First-principles data

Formula & Symmetry & Case & Method & Result \\
\hline
LaSe2F & Cm & - & r2SCAN meta-GGA & mean atoms-in-molecules (AIM) basin volume for La 20.2 Å^3; mean atoms-in-molecules (AIM) basin volume for Se 29.7 Å^3; mean atoms-in-molecules (AIM) basin volume for F 12.3 Å^3 \\
monoclinic K2 S6 Y2 Zr1 & C2/m & - & r2SCAN+rVV10 shifted to the HSE06 gap & RI (long-wavelength limit) 2.24; ε$_∞$ 5.00; real refractive index (589 nm) 2.38; Δn(λ → ∞) 0.169; 589 nm birefringence 0.227; V-number 11 \\
orthorhombic F6 Rh1 Tl1 Zn1 & Imma & - & r2SCAN meta-GGA & E$_{hull}$ 6 meV atom⁻¹; cohesive energy 3.71 eV atom⁻¹; density 5.80 g/cc; ΔH$_f$ (incl. SOC) -2.102 eV atom⁻¹ \\
K6Tl2Sb3 & C2/c & 121Sb Mössbauer spectrum & r2SCAN+rVV10 & mean isomer shift δ with respect to InSb 0.38 mm/s \\
C32H28Br2N8O2 & P-1 & - & r2SCAN+rVV10 & CBM effective mass 5.10 m_e \\
monoclinic Ag2 Au5 Ba5 & C2/m & - & r2SCAN meta-GGA & cell volume per atom 31.4 Å^3/atom \\
triclinic Cs2 Ge1 O2 & P$\bar{1}$ & - & r2SCAN+rVV10 & cell volume per atom 25.1 Å^3/atom \\
tetragonal Cu5 Ti1 Zn2 & I4/mmm & - & r2SCAN meta-GGA & 400–700 nm absorption cross section per volume of a sphere in water in the small-particle limit 10 μm²/μm³; 700–1350 nm absorption cross section per volume of a sphere in water in the small-particle limit 5.6 μm²/μm³ \\